Computed values

ordered Hf0.5Zr0.5O2 in P-4m2, uniaxial [100] strain of +2%, laterally clamped; PBE (remark: doubtful); hole eff. mass (directional harmonic avg.) 1.614 m_0
ordered Hf0.5Ti0.5O2 in P-3m1, using the HfSiO4 cell parameters; r2SCAN; hole eff. mass (directional harmonic avg.) 1.375 m_0
GdGa2AlO6 in R3; PBEsol (remark: doubtful); hole eff. mass (directional harmonic avg.) 2.802 m_0
ordered GeS0.5Se0.25Te0.25 in Pm; LDA; hole eff. mass (directional harmonic avg.) 0.704 m_0
AlGaO3 in R3c; SCAN; hole eff. mass (directional harmonic avg.) 1.512 m_0
In2O3 in R-3; BLYP+D3(BJ) (remark: doubtful); hole eff. mass (directional harmonic avg.) 2.259 m_0
Cd2SnZnO4 in Pmm2; LDA; hole eff. mass (directional harmonic avg.) 3.957 m_0
ordered Hf0.25Zr0.75O2 in P1; PBE (remark: doubtful); hole eff. mass (directional harmonic avg.) 2.529 m_0